{"formula": "ScCo3B2", "sg": "P6/mmm", "case": "uniaxial strain ε = +1% along [11-20]", "xc": "GGA-PBEsol", "electronic density of states near the Fermi level (within about 0.2 eV) [states/eV per atom]": 0.509, "elastic strain energy [meV/atom]": 1.109, "σ (uniaxial, tension positive) [GPa]": 3.228}
{"formula": "MgTiGa6", "sg": "P4/mmm", "xc": "GGA-PBEsol", "electronic density of states near the Fermi level (within about 0.2 eV) [states/eV per atom]": 0.396, "Voigt–Reuss–Hill shear modulus [GPa]": 35.37, "Young's modulus E in the Hill approximation [GPa]": 92.43, "C11 [GPa]": 126.3, "C12 [GPa]": 53.69, "C13 [GPa]": 53.81}
{"formula": "CaYCuAl", "sg": "F-43m", "xc": "HSEsol", "electronic density of states near the Fermi level (within about 0.2 eV) [states/eV per atom]": 0.467, "average Fermi velocity [10⁵ m/s]": 5.882, "Voigt–Reuss–Hill shear modulus [GPa]": 29.08, "Young's modulus E in the Hill approximation [GPa]": 74.25, "C11 [GPa]": 74.21, "C12 [GPa]": 45.96}
{"formula": "Cu2Au", "sg": "Cmcm", "xc": "vdW-DF3-opt1", "electronic density of states near the Fermi level (within about 0.2 eV) [states/eV per atom]": 0.318}
{"formula": "ZrTaHf2", "sg": "Fm-3m", "xc": "LDA (VWN)", "electronic density of states near the Fermi level (within about 0.2 eV) [states/eV per atom]": 1.902, "average Fermi velocity [10⁵ m/s]": 3.539}
{"formula": "BiCuO4", "sg": "Cmmm", "case": "+1% equibiaxial strain in (001), other strain components zero", "xc": "HSE", "electronic density of states near the Fermi level (within about 0.2 eV) [states/eV per atom]": 0.223, "elastic strain energy [meV/atom]": 2.628, "mean in-plane normal stress in the tension-positive convention [GPa]": 3.565}
{"formula": "CuAu2NiIn", "sg": "P3m1", "case": "lattice fixed to that of CuAu2AgIn", "xc": "BEEF-vdW", "electronic density of states near the Fermi level (within about 0.2 eV) [states/eV per atom]": 0.630}
{"formula": "Hf2ZnN", "sg": "R-3m", "xc": "mBEEF", "electronic density of states near the Fermi level (within about 0.2 eV) [states/eV per atom]": 0.367, "average Fermi velocity [10⁵ m/s]": 4.883}
{"formula": "In2GaNSb2", "sg": "P3m1", "xc": "GGA-PBEsol", "electronic density of states near the Fermi level (within about 0.2 eV) [states/eV per atom]": 0.234, "Voigt–Reuss–Hill shear modulus [GPa]": 21.25, "Young's modulus E in the Hill approximation [GPa]": 56.57, "C11 [GPa]": 81.31, "C12 [GPa]": 40.07, "C13 [GPa]": 37.96}
{"formula": "MgScIrNi", "sg": "F-43m", "xc": "GGA-PBEsol", "electronic density of states near the Fermi level (within about 0.2 eV) [states/eV per atom]": 0.366, "average Fermi velocity [10⁵ m/s]": 4.228, "Voigt–Reuss–Hill shear modulus [GPa]": 49.38, "Young's modulus E in the Hill approximation [GPa]": 132.4, "C11 [GPa]": 170.3, "C12 [GPa]": 122.4}
{"formula": "La2PtGa", "sg": "P4/mmm", "xc": "r²SCAN", "remark": "doubtful", "electronic density of states near the Fermi level (within about 0.2 eV) [states/eV per atom]": 0.579}
{"formula": "ScGe (scandium monogermanide)", "sg": "Cmcm", "case": "+4.5% shear deformation between [001] and [100]", "xc": "r2SCAN+SOC", "electronic density of states near the Fermi level (within about 0.2 eV) [states/eV per atom]": 0.473, "average Fermi velocity [10⁵ m/s]": 4.705, "elastic strain energy [meV/atom]": 12.55, "tangential stress [GPa]": 4.708}
{"formula": "Y5Si", "sg": "C2/m", "xc": "LDA", "electronic density of states near the Fermi level (within about 0.2 eV) [states/eV per atom]": 1.302}
{"formula": "TiZrGe", "sg": "Ima2", "xc": "optB86b-vdW", "electronic density of states near the Fermi level (within about 0.2 eV) [states/eV per atom]": 0.562}
{"formula": "Pt3Cd", "sg": "Pm-3m", "xc": "GGA-PBEsol", "electronic density of states near the Fermi level (within about 0.2 eV) [states/eV per atom]": 0.899, "average Fermi velocity [10⁵ m/s]": 4.399}
{"formula": "La2NiSi3", "sg": "Pmm2", "case": "lattice fixed to that of Sr2NiSi3", "xc": "LDA", "electronic density of states near the Fermi level (within about 0.2 eV) [states/eV per atom]": 0.582}
{"formula": "Ta2InC", "sg": "R3m", "xc": "LDA", "electronic density of states near the Fermi level (within about 0.2 eV) [states/eV per atom]": 0.399, "average Fermi velocity [10⁵ m/s]": 4.953}
{"formula": "BaSrPtGe", "sg": "R3m", "xc": "OFR2", "electronic density of states near the Fermi level (within about 0.2 eV) [states/eV per atom]": 0.668, "average Fermi velocity [10⁵ m/s]": 2.943}
{"formula": "Zr4GeSi", "sg": "I422", "xc": "r2SCAN+rVV10", "electronic density of states near the Fermi level (within about 0.2 eV) [states/eV per atom]": 0.441}
{"formula": "Ta2ZrTiN4", "sg": "Cmmm", "case": "lattice fixed to that of Hf2ZrTiN4", "xc": "GGA-PBEsol", "remark": "doubtful: the k-mesh, or the interpolation on it, may be too coarse", "electronic density of states near the Fermi level (within about 0.2 eV) [states/eV per atom]": 0.400}
{"formula": "Al2Sn2Se3S", "sg": "Fmm2", "case": "-4.5% strain along the [010] axis, no transverse cell relaxation", "xc": "r²SCAN", "electronic density of states near the Fermi level (within about 0.2 eV) [states/eV per atom]": 0.229, "elastic strain energy [meV/atom]": 9.134, "σ (uniaxial, tension positive) [GPa]": -2.791}
{"formula": "ScZrLiZn", "sg": "P4mm", "xc": "TM", "electronic density of states near the Fermi level (within about 0.2 eV) [states/eV per atom]": 1.030, "average Fermi velocity [10⁵ m/s]": 1.616}
{"formula": "Ni3B", "sg": "R-3c", "xc": "rMS-RPBEl", "electronic density of states near the Fermi level (within about 0.2 eV) [states/eV per atom]": 0.464}
{"formula": "Hf2Ag", "sg": "I4/mmm", "case": "on the lattice of Ti2Ag", "xc": "HSE", "electronic density of states near the Fermi level (within about 0.2 eV) [states/eV per atom]": 0.370, "average Fermi velocity [10⁵ m/s]": 6.203}
{"formula": "W2Ti3C5", "sg": "P-6m2", "xc": "GGA-PBEsol", "electronic density of states near the Fermi level (within about 0.2 eV) [states/eV per atom]": 0.655, "spin polarisation of the electronic states near the Fermi level [%]": 4.25, "largest on-site spin moment [Bohr magnetons]": 0.166}
{"formula": "TiTaRuAl3", "sg": "Amm2", "xc": "GGA-PBEsol", "electronic density of states near the Fermi level (within about 0.2 eV) [states/eV per atom]": 0.649, "Voigt–Reuss–Hill shear modulus [GPa]": 67.37, "Young's modulus E in the Hill approximation [GPa]": 177.5, "orientationally averaged unscreened plasma frequency [eV]": 4.348, "orientation-averaged ρλ product [10⁻¹⁶ Ω m²]": 11.48, "polycrystalline Poisson's ratio ν (Hill average)": 0.317}
{"formula": "PtAg2In", "sg": "I-4m2", "xc": "r2SCAN+SOC", "electronic density of states near the Fermi level (within about 0.2 eV) [states/eV per atom]": 0.329, "average Fermi velocity [10⁵ m/s]": 10.61}
{"formula": "NbPt2S2Se4", "sg": "P3m1", "xc": "r2SCAN+rVV10", "electronic density of states near the Fermi level (within about 0.2 eV) [states/eV per atom]": 0.291}
{"formula": "Ti2TaW3", "sg": "P3m1", "xc": "optB88-vdW", "electronic density of states near the Fermi level (within about 0.2 eV) [states/eV per atom]": 1.103}
{"formula": "V5Cu", "sg": "Cmmm", "xc": "optB88-vdW", "electronic density of states near the Fermi level (within about 0.2 eV) [states/eV per atom]": 1.078}
{"formula": "Rh2Co3Ni", "sg": "C2/m", "case": "+2% uniaxial strain along [001]", "xc": "AM05", "electronic density of states near the Fermi level (within about 0.2 eV) [states/eV per atom]": 1.394, "spin polarisation of the electronic states near the Fermi level [%]": -28.32, "largest on-site spin moment [Bohr magnetons]": 1.828}
{"formula": "CaHfCu2", "sg": "P4/mmm", "xc": "HSE", "electronic density of states near the Fermi level (within about 0.2 eV) [states/eV per atom]": 0.616, "average Fermi velocity [10⁵ m/s]": 4.294}